Computed values

At the HSE level, neutral Ag on the Al site in lanthanum silver aluminum germanide La₃AgAl₃Ge₂ (P31m) (vs. pure elements, 27 atoms/cell) (remark: doubtful: it includes the strain energy of another functional's geometry) shows a defect formation enthalpy ΔHf of 0.15 eV.
According to GGA-PBEsol, a neutral As vacancy (next to 4 Ga) in InGa4BAs6 (P-4m2) (24-atom cell, from the pure elements) has a defect formation enthalpy ΔHf of 2.80 eV.
At the r²SCAN+rVV10 level, neutral Zn on the Cd site in ordered Cd₀.₂₅Zn₀.₇₅Se (Pmm2) (vs. pure elements, 32 atoms/cell) shows a defect formation enthalpy ΔHf of -0.21 eV.
At the r²SCAN level, a neutral Zn-on-Pt antisite in BaPtZn (P63/mmc) (36-atom cell, from the pure elements) shows a defect formation enthalpy ΔHf of 1.75 eV.